First-principles data

* cubic antiperovskite AuCa3N: r2SCAN ωp,mid/ωp,max (principal values) 1, solar-weighted absorptance of a planar surface 53 %, visible light transmittance of a film 10 nm thick 77 %, plasmonic quality factor −ε1/ε2 at 633 nm 0.00, reflectivity R(λ = 633 nm) 21 %, polarization-dependent reflectance difference (633 nm) 0 points
* monoclinic Cu5Li2Zn5 [#12]: r2SCAN volume 12 Å³ per atom
* Sb3TeS2 [P-3m1]: r2SCAN+rVV10 formation energy per atom -0.2 eV per atom
* rhombohedral CdInPSe [#160]: perturbation theory (r2SCAN) AMSET input high-frequency relative permittivity 8.3
* T2-B2Nb5Si, (3 1 0)-oriented surface: r2SCAN specific surface energy 3.0 J m⁻²
* orthorhombic BiO5RbSr2 [#71]: r2SCAN with the gap of HSE06, with independent particles Im(ñ) of the film at 248 nm 0.36, film RI at 248 nm 1.85
* orthorhombic CaO3Zn2 [#36]: r2SCAN, quasi-harmonic to first order αV/3 at room temperature (r2SCAN) 4.9 ppm/K, r2SCAN average linear TEC in the range 300–1000 K 6.4 ppm/K, average Grüneisen parameter at room temperature (r2SCAN) 0.66, r2SCAN thermal pressure coefficient at room temperature 1.68 MPa/K, αa (300 K, r2SCAN) 1.3 ppm/K, linear thermal expansion coefficient along the b axis at room temperature (r2SCAN) -2.1 ppm/K
* Zr5C4O [R-3m]: isotropic Eliashberg theory in r2SCAN isotropic Eliashberg Tc 20.3 K
* tetragonal Ba4O10Zr3 [#139]: r2SCAN ε_elec from r2SCAN 4.32
* tetragonal ordered In0.5Al0.5Sb [#122]: perturbation theory (r2SCAN) AMSET input high-frequency relative permittivity 12.0
* trigonal Ge6N4O9Sr3 [#143]: r2SCAN net magnetic moment μ 0.0 Bohr magnetons per atom
* orthorhombic BiNiTe [#31]: r2SCAN+rVV10 modulus of rigidity 38 GPa, Young's modulus (Y) 100 GPa